Calculations on the reaction [C2F3O2]* + MoCl5 → Cl* + [C2F3O2]MoCl4 at a full inhibitor layer of CF3COOH (bound by CF3COOH + NH2* → C2O2F3* + NH3; 3.4 per nm²) on a-Si₃N₄ with 4.3 NH₂/nm² and 4.3 NH/nm² (10 Pa gas pressure, 1.16 nm² cell) with transition-state theory on rev-vdW-DF2//r²SCAN+rVV10 (remark: not checked against measurements; its edge-sharing tetrahedra may be unusually reactive; one patch of a glass that a learned potential made; the slab has a lower form; with estimated vibrations) yield a base-10 logarithm of the unimolecular rate constant from the adsorbed state in s⁻¹ at 400 °C of -3.9.

Calculations on the reaction Ru(tmm)(CO)3 → Ru(tmm)(CO)2* + CO (Ru(tmm)(CO)3 = tricarbonyl(trimethylenemethane)ruthenium) at a full inhibitor layer of octylphosphonic acid (bound by OctPO3H2 + OH* → PC8H18O3* + H2O; 0.7 per nm²) on methylated amorphous SiO₂ with 2.8 Si-CH₃/nm² and 1.4 OH/nm² (model of SiOCH) (10 Pa gas pressure, 1.45 nm² cell) with transition-state theory on rev-vdW-DF2//r²SCAN+rVV10 (remark: not checked against measurements; a spectator ligand has slipped on or left its metal; from a constrained structure, not a true saddle; one patch of a glass that a learned potential made; the constraint may raise the top; the slab may have a lower form; the true top may be higher; with estimated vibrations) yield a base-10 logarithm of the unimolecular rate constant from the adsorbed state in s⁻¹ at 250 °C of -11.2.

With transition-state theory on rev-vdW-DF2//r²SCAN+rVV10, we obtain for the reaction [C6H17N2Si]* + Hf(OtBu)4 → OtBu* + [C6H17N2Si]Hf(OtBu)3* (Hf(OtBu)4 = tetrakis(tert-butoxo)hafnium) at a full inhibitor layer of bis(dimethylamino)dimethylsilane (bound by SiMe2(NMe2)2 → SiC6H17N2* + ½ H2; 1.9 per nm²), less one molecule per cell, on clean Ru(0001) (10 Pa gas pressure, 1.57 nm² cell) (remark: not checked against measurements; from a constrained structure, not a true saddle; with estimated vibrations) a base-10 logarithm of the unimolecular rate constant from the adsorbed state in s⁻¹ at 250 °C of -16.8.

With transition-state theory on rev-vdW-DF2//r²SCAN+rVV10, we obtain for the reaction Ru(cymene)(chd) → Ru(cymene)* + chd (Ru(cymene)(chd) = (1,3-cyclohexadiene)(p-cymene)ruthenium) on amorphous HfO2 with 6.7 OH per nm² (1.19 nm² cell, gas at 10 Pa) (remark: this method missed its lab check on sticking probabilities; a lower path may exist; crowded by its periodic images; one patch of a glass that a learned potential made; with estimated vibrations) a base-10 logarithm of the unimolecular rate constant from the adsorbed state in s⁻¹ at 250 °C of -18.8.